Simulation summary

Formula & Space group & Theory & Remark & ΔH$_{mix}$ relative to BaAs$_3$ (C2/m) and BaBi$_3$ (C2/m) [meV per atom] \\
\hline
Ba2BiAs5 & Cm & GAM & doubtful: it includes the strain energy of another functional's geometry & 16.04 \\